DFT results

r2SCAN ΔSCF run on a-InGaZnO4 (low density, 4.75 g/cc), Zn atom (neighbours O at 1.90, 1.91, 1.97 and 1.98 Å; nearest metal Zn at 2.91 Å), defect-free quenched configuration #4 (remark: not checked against measurements; a learned potential made the glass) finished: Zn 2p chemical shift in binding energy, referenced to the average of all Zn sites in the defect-free film = -0.62 eV